Computed values

According to DFT-r2SCAN, Ru(Se2O5)(SeO4) (Cc) has a hole mass (at 14° from a) of 4.1 m_e, a hole mass (along b) of 4.3 m_e and a hole mass (at 14° from the normal to the ab plane) of 5.3 m_e.
According to DFT-r2SCAN, Hf2WO4(PO4)2 (Pbcn) has a hole mass (along b) of 10 m_e, a hole mass (along a) of 11 m_e and a hole mass (along c) of 26 m_e.
At the DFT-r2SCAN level, Ce2H4S (R-3m) shows a hole mass (in the ab plane) of 7.7 m_e and a hole mass (along c) of 20 m_e.
According to DFT-r2SCAN, BiGaV2O8 (P-3m1) has a hole mass (in the ab plane) of 7.9 m_e and a hole mass (along c) of 0.74 m_e.